{"compound": "ScRuNiZn", "space_group": "F-43m", "system": "(110) surface, 8.6 Å film", "method": "BLYP", "work function Φ [eV]": 3.64}
{"compound": "L12-ordered CoPt3(111)", "system": "8.8 Å film", "method": "optB86b-vdW", "work function Φ [eV]": 5.57}
{"compound": "Cr3N2(0001)", "space_group": "R-3c", "system": "7.1 Å film", "method": "DFT (PBEsol)", "work function Φ [eV]": 5.70}
{"compound": "Sc5Cu4Al(110)", "space_group": "P4/mmm", "system": "9.1 Å film", "method": "BEEF-vdW", "work function Φ [eV]": 3.73}
{"compound": "GeP", "system": "V_{P} (q = 0) defect in a sheet, 48-atom cell", "method": "DFT (PBEsol)", "remark": "doubtful: a missing or small moment may come from starting with too little spin, or none", "work function Φ [eV]": 5.16}
{"compound": "Sc4Pd2Ag", "system": "thin film exposing the (0001) face, about 15 Å thick (on the ordered crystal's own axes), with Zr for the outermost Sc", "method": "DFT (PBEsol)", "work function Φ [eV]": 2.84}
{"compound": "NiSnBi(11-20)", "space_group": "R-3m", "system": "4.2 Å film", "method": "DFT-LDA", "remark": "doubtful", "work function Φ [eV]": 4.37}
{"compound": "ZrIn3", "space_group": "I4/mmm", "system": "(100) surface, 4.2 Å film", "method": "r2SCAN meta-GGA", "work function Φ [eV]": 3.96}
{"compound": "Pd2Au3Sn2", "space_group": "C2/m", "system": "(100) surface, 4.6 Å film", "method": "r2SCAN meta-GGA", "work function Φ [eV]": 4.48}
{"compound": "WP2", "space_group": "C2/m", "system": "(100) surface, 11.1 Å film", "method": "r2SCAN+SOC", "work function Φ [eV]": 4.77}
{"compound": "cementite-type Cr3C(001)", "system": "6.7 Å film", "method": "DFT (PBEsol)", "work function Φ [eV]": 4.58}
{"compound": "MoCo2", "system": "thin film exposing the (001) face, about 8 Å thick ({0001} on the underlying hexagonal axes), with Ru for the outermost Co", "method": "DFT (PBEsol)", "work function Φ [eV]": 5.18}
{"compound": "YbAl2Ge2", "system": "thin film exposing the (0001) face, about 14 Å thick", "method": "rMS-RPBEl", "work function Φ [eV]": 4.32}
{"compound": "MgTiIrPt", "space_group": "I-4m2", "system": "(100) surface, 6.2 Å film", "method": "rMS-RPBEl", "work function Φ [eV]": 4.29}
{"compound": "Ti6Bi2P(10-10)", "space_group": "P-62m", "system": "6.3 Å film", "method": "HSE06 hybrid DFT", "work function Φ [eV]": 3.83}
{"compound": "Sc6Sn2O(111)", "space_group": "Fm-3m", "system": "20.5 Å film", "method": "DFT-LDA", "work function Φ [eV]": 3.50}
{"compound": "Mg3IrCu", "space_group": "Cmcm", "system": "(100) surface, 6.7 Å film", "method": "r2SCAN meta-GGA", "remark": "doubtful: the cell's symmetry or starting geometry may have kept it from a lower structure", "work function Φ [eV]": 4.04}
{"compound": "Ti4CuBi2", "space_group": "I4/mcm", "system": "(101) surface, 8.7 Å film", "method": "DFT (PBEsol)", "work function Φ [eV]": 3.88}
{"compound": "Sc6PAs5(010)", "space_group": "C2/m", "system": "11.4 Å film", "method": "HSE06 hybrid DFT", "work function Φ [eV]": 4.28}
{"compound": "GdBi", "space_group": "Fm-3m", "system": "(001) surface, 12.6 Å film", "method": "r2SCAN meta-GGA", "work function Φ [eV]": 4.00}
{"compound": "Ti5In4(110)", "space_group": "I4/mmm", "system": "7.1 Å film", "method": "HSE06 hybrid DFT", "work function Φ [eV]": 4.38}
{"compound": "USiSe(100)", "space_group": "I4/mmm", "system": "7.7 Å film", "method": "DFT-LDA", "work function Φ [eV]": 4.21}
{"compound": "BaNiSb", "space_group": "P213", "system": "(001) surface, 10.2 Å film", "method": "r2SCAN meta-GGA", "work function Φ [eV]": 3.03}
{"compound": "SrMg2InGe", "space_group": "I4mm", "system": "(100) surface, 6.8 Å film", "method": "HSEsol", "work function Φ [eV]": 3.48}